DFT results

diffusion of the Si self-interstitial along the Σ3 (112)[1-10] symmetric tilt grain boundary in fluorite CoSi2 by GGA-PBEsol (remark: not checked against measurements; the defect's lowest form includes an antisite, and might come apart) -> segregation energy from the same defect in bulk CoSi2 (negative if bound) -0.09 eV